{"formula": "4H-SiC", "case": "C-F pair (C_i–F_i), 4H polytype, charge state -2, S = 1/2, approximately Cs symmetry", "xc": "HSE06", "sum of C atomic spin populations [electrons]": 0.78, "sum of F atomic spin populations [electrons]": 0.00, "sum of Si atomic spin populations [electrons]": 0.22}